First-principles data

Within rev-vdW-DF2, an ordered monolayer of the phosphonic acid C6H6F9O3P (R-PO(OH)2 → RPO3H* + ½ H2, R = 1H,1H,2H,2H-perfluorohexyl) on unmodified copper (111) (surface density 3.64 molecules per nm², 2 in each cell) (remark: this kind of calculation missed its lab check; such changes were mostly too negative) is found to have a work function shift ΔΦ on coating of 0.42 eV.
An ordered monolayer of the amine C6H7N (R-NH2 → RNH2*, R = phenyl) on clean α-Al2O3(0001) surface (surface density 5.11 molecules per nm², 2 in each cell) was studied in optB88-vdW on rev-vdW-DF2 geometries (remark: this kind of calculation missed its lab check; such changes were mostly too negative), where its vacuum level shift ΔE_vac on coating, excluding band bending equals -3.21 eV.
Within rev-vdW-DF2, an ordered monolayer of the phosphonic acid C11H23O3P (R-PO(OH)2 → RPO3H* + H*, R = undec-10-enyl, H* on a surface anion) on pristine (-111) facet of monoclinic-phase HfO2 (surface density 2.29 molecules per nm², 1 in each cell) (remark: this kind of calculation missed its lab check; such changes were mostly too negative; protons moved, so the layer isn't quite the equation's product) is found to have a vacuum level shift ΔE_vac on coating, excluding band bending of -1.13 eV.